amorphous SiO₂ film surface with an areal OH density of 4.1/nm², reaction O-H* + Ge2H6 → O-GeH3* + GeH4, 1.45 nm² supercell by r²SCAN+rVV10 (remark: this method missed its lab check on barriers; one patch of a glass that a learned potential made; the slab has a lower form) => surface reaction barrier starting from the adsorbed state 2.10 eV, ETS relative to the separated reactants 1.57 eV
otherwise H-covered Si(110), reaction SiH3CH3(g) → SiH2CH3* + H* (dissociative adsorption) at two bonded surface atoms (bare Si and bare Si), 1.25 nm² cell by r²SCAN+rVV10 (remark: this method missed its lab check on barriers) => barrier height referenced to the adsorbed state 0.36 eV, ETS relative to separated reactants -0.15 eV, reverse activation barrier Ea(rev) 2.25 eV, maximum uphill energy along the reaction pathway, from any state to any later one 0.36 eV